First-principles data

Crystal  Symmetry  Functional  Result
MgHg3Se4  P-43m  r2SCAN+rVV10  energy offset between the first and second valence bands 0.00 eV
tetragonal InZn3Au4Sr2  P-4m2, #115  r²SCAN  optical dielectric constant (real part, 633 nm) -14; absorptive part ε2 of the complex permittivity for 633 nm light 15
triclinic C20H12Cd3N2O12  P-1, #2  r2SCAN+rVV10  ΔEf -0.56 eV/atom
monoclinic C7H6N2  P21, #4  r2SCAN+rVV10  B0 13 GPa